DFT results

When an oxygen–tellurium defect pair (OAs–TeAs) in GaAs (charge +1, spin 1/2, about C1 symmetry, nucleus: As with 4 Ga at 2.42 to 2.46 Å, 2.46 Å from the atom with the most spin) is calculated with r²SCAN on HSE06 geometries (remark: this charge is never the stable one), the eQV_zz/h at the ⁷⁵As nucleus is -17.7 MHz and the Voronoi atomic spin population ρ is 0.053 electrons.